| crystal | space group | case | functional | result |
|---|---|---|---|---|
| CdGeIn2N4 | Pmn2_1 | - | a fit to the RPA's screening (on r²SCAN's bands) | range-separation parameter μ 1.34 Å⁻¹ |
| Al5C3N | P6_3/mmc | - | DFT (r2SCAN) | formation energy -0.49 eV atom⁻¹ |
| CaMnSiO5 | C2/c | - | DFT (r2SCAN) | theoretical density 3.90 g/cm3; energy relative to the most stable decomposition products 2 meV per atom; cohesive energy E_c 5.81 eV atom⁻¹ |
| Nb7O20V | Immm | - | DFT (PBEsol) | bulk modulus K 165 GPa |
| Ba24BrF23N8 | P1 | - | r²SCANh | mean atomic volume 23.0 A^3/atom |
| InN4Zr4 | I4/mmm | - | DFT (r2SCAN) | formation energy -1.57 eV atom⁻¹ |
| B2O11Sn4 | P2/c | - | DFT (r2SCAN) | bulk modulus K 173 GPa |
| NiPReSi | Pmn2_1 | - | DFT (r2SCAN) | theoretical density 9.68 g/cm3; cohesive energy E_c 5.52 eV atom⁻¹ |
| Ag4O24Sr15 | P2 | - | DFT (r2SCAN) | magnetization M 0.00 μB/atom |
| O12Sc6U | R-3 | elements: metals | DFT (r2SCAN) | energy cost of the most favourable interchange of two atoms of different species 1.29 eV |
| lithium ditellurite (Li2Te2O5) | Pbcn | - | DFT (r2SCAN) | magnetization M 0.00 μB/atom |
| CuZr4Se4S4 | F-43m | - | DFT (r2SCAN) | theoretical density 4.64 g/cm3; energy relative to the most stable decomposition products 28 meV per atom; cohesive energy E_c 5.27 eV atom⁻¹; Fermi-level density of states 0.34 per eV per atom |